## monoclinic Bi2CaSe3Te (space group C2/m)
DFT-r2SCAN results
net spin moment: 0.00 μB/atom

## MnP-type vanadium arsenide (space group Pnma)
DFT-PBEsol results
net spin moment: 0.00 μB/atom

## rhombohedral Al2C3V5 (space group R-3m)
DFT-r2SCAN results
net spin moment: 0.00 μB/atom

## YTi4Mn2 (space group I4/mmm)
DFT-r2SCAN results
net spin moment: 0.00 μB/atom

## Pd2AuGaO5 (space group Pmmm)
DFT-r2SCAN results
net spin moment: 0.00 μB/atom

## trigonal S3Sn (space group P3121)
r2SCAN+rVV10 results
net spin moment: 0.00 μB/atom

## tetragonal AgS2Tl (space group I-4m2)
DFT-r2SCAN results
net spin moment: 0.00 μB/atom

## Fe11Ti4O20 (space group C2/c)
r2SCAN+U results
net spin moment: 0.11 μB/atom

## langbeinite-type Cs2Mo3Ni2O12
r2SCAN+U results
remark: the magnetic order is undecided
net spin moment: 0.00 μB/atom

## K2Na2VMo3O12 (space group Fmmm)
DFT-r2SCAN results
net spin moment: 0.03 μB/atom

## TaO2(NO3) (space group Pnma)
r2SCAN+rVV10 results
net spin moment: 0.00 μB/atom

## AgC2Sb (space group P1)
r2SCAN+rVV10 results
net spin moment: 0.00 μB/atom